First-principles data

Calculations on the reaction Ir(acac)3(g) + 5 AlH(CH3)2(g) → IrAl(s) + 4 AlH2(CH3)(g) + 3 CH2CCHCCH(g) + 6 CO(g) + 12 H2(g) (acac: acetylacetonate) with r2SCAN+rVV10//rev-vdW-DF2 (remark: this method missed its lab check, putting depositions too far uphill) yield an electronic reaction energy of 25.28 eV, a reaction free energy with each gas at 1 bar (200 °C) of 9.37 eV, a reaction free energy with each gas at 1 bar (300 °C) of 6.73 eV and a reaction free energy with each gas at 1 bar (400 °C) of 4.09 eV.

Calculations on the reaction MoO2(acac)2(g) + 2 O2(g) → Mo(s) + 10 CO(g) + 7 H2(g) (acac: acetylacetonate) with r2SCAN+rVV10//rev-vdW-DF2 (remark: this method missed its lab check, putting depositions too far uphill) yield an electronic reaction energy of 9.00 eV, a reaction free energy with each gas at 1 bar (200 °C) of -2.54 eV, a reaction free energy with each gas at 1 bar (300 °C) of -4.53 eV and a reaction free energy with each gas at 1 bar (400 °C) of -6.53 eV.

Calculations on the reaction Sc(acac)3(g) + 3 [AlCl3]2(g) + 6 H2(g) → Al3Sc(s) + 3 Al(acac)Cl2(g) + 12 HCl(g) (acac: acetylacetonate) with rev-vdW-DF2 (remark: this method missed its lab check, putting depositions too far uphill) yield an electronic reaction energy of 13.11 eV, a reaction free energy with each gas at 1 bar (200 °C) of 9.49 eV, a reaction free energy with each gas at 1 bar (300 °C) of 8.75 eV and a reaction free energy with each gas at 1 bar (400 °C) of 8.03 eV.

Calculations on the reaction 4 RuSi(s) + [RuCl2(CO)3]2(g) → 3 SiO2(s) + 6 Ru(s) + 6 C(s) + SiCl4(g) with optB88-vdW//rev-vdW-DF2 (remark: this method missed its lab check, putting depositions too far uphill) yield an electronic reaction energy of -15.08 eV, a reaction free energy with each gas at 1 bar (200 °C) of -13.70 eV, a reaction free energy with each gas at 1 bar (300 °C) of -13.43 eV and a reaction free energy with each gas at 1 bar (400 °C) of -13.15 eV.

Calculations on the reaction Rh(EtCp)(cod)(g) + 15 HCOOH(g) → Rh(s) + 30 CO(g) + 51/2 H2(g) (cod: 1,5-cyclooctadiene) with optB88-vdW//rev-vdW-DF2 (remark: this method missed its lab check, putting depositions too far uphill) yield an electronic reaction energy of 35.38 eV, a reaction free energy with each gas at 1 bar (200 °C) of 2.37 eV, a reaction free energy with each gas at 1 bar (300 °C) of -3.12 eV and a reaction free energy with each gas at 1 bar (400 °C) of -8.65 eV.

With rev-vdW-DF2, we obtain for the reaction Ru(Me-amd)2(CO)2(g) + 10 H2O(g) → Ru(s) + 6 CO2(g) + 4 HCN(g) + 17 H2(g) (Me-amd: N,N'-dimethylacetamidinate) (remark: this method missed its lab check, putting depositions too far uphill) an electronic reaction energy of 11.59 eV, a reaction free energy with each gas at 1 bar (200 °C) of -1.05 eV, a reaction free energy with each gas at 1 bar (300 °C) of -2.96 eV and a reaction free energy with each gas at 1 bar (400 °C) of -4.91 eV.

With r2SCAN+rVV10//rev-vdW-DF2, we obtain for the reaction 2 Ru(chd)(CO)3(g) + 3 SiH3N(CH3)2(g) → Ru2Si3(s) + 2 C6H6(g) + 3 CH3NCH2(g) + 6 CO(g) + 8 H2(g) (chd: 1,3-cyclohexadiene) (remark: this method missed its lab check, putting depositions too far uphill) an electronic reaction energy of 7.02 eV, a reaction free energy with each gas at 1 bar (200 °C) of -3.14 eV, a reaction free energy with each gas at 1 bar (300 °C) of -4.95 eV and a reaction free energy with each gas at 1 bar (400 °C) of -6.76 eV.

With RPBE//rev-vdW-DF2, we obtain for the reaction Ti(CH3)Cl3(g) + [AlCl3]2(g) + 7/2 H2(g) → TiAl(s) + Al(CH3)Cl2(g) + 7 HCl(g) (remark: this method missed its lab check, putting depositions too far uphill) an electronic reaction energy of 7.29 eV, a reaction free energy with each gas at 1 bar (200 °C) of 5.48 eV, a reaction free energy with each gas at 1 bar (300 °C) of 5.11 eV and a reaction free energy with each gas at 1 bar (400 °C) of 4.74 eV.

Calculations on the reaction 1/2 [CoCl2]2(g) + 2 AlI3(g) → Co(s) + 2 AlClI2(g) + I2(g) with rev-vdW-DF2 (remark: this method missed its lab check, putting depositions too far uphill) yield an electronic reaction energy of -0.87 eV, a reaction free energy with each gas at 1 bar (200 °C) of -1.09 eV, a reaction free energy with each gas at 1 bar (300 °C) of -1.12 eV and a reaction free energy with each gas at 1 bar (400 °C) of -1.17 eV.

Calculations on the reaction 2 IrSi(s) + SiH2I2(g) → 1/2 Ir4Si5(s) + 1/2 SiI4(g) + H2(g) with rev-vdW-DF2 (remark: not checked against measurements) yield an electronic reaction energy of -0.35 eV, a reaction free energy with each gas at 1 bar (200 °C) of -0.48 eV, a reaction free energy with each gas at 1 bar (300 °C) of -0.50 eV and a reaction free energy with each gas at 1 bar (400 °C) of -0.52 eV.

With optB88-vdW//rev-vdW-DF2, we obtain for the reaction CoCp(CO)2(g) + SiHCl3(g) + 3/2 H2(g) → CoSi(s) + CpH(g) + 2 CO(g) + 3 HCl(g) (remark: this method missed its lab check, putting depositions too far uphill) an electronic reaction energy of 3.02 eV, a reaction free energy with each gas at 1 bar (200 °C) of 1.23 eV, a reaction free energy with each gas at 1 bar (300 °C) of 0.87 eV and a reaction free energy with each gas at 1 bar (400 °C) of 0.51 eV.

Calculations on the reaction MoI4(g) + 3 SiH3CH3(g) → MoSi2(s) + SiI4(g) + 9/2 H2(g) + 3 CH3(g) with rev-vdW-DF2 (remark: this method missed its lab check, putting depositions too far uphill) yield an electronic reaction energy of 3.11 eV, a reaction free energy with each gas at 1 bar (200 °C) of 0.30 eV, a reaction free energy with each gas at 1 bar (300 °C) of -0.19 eV and a reaction free energy with each gas at 1 bar (400 °C) of -0.69 eV.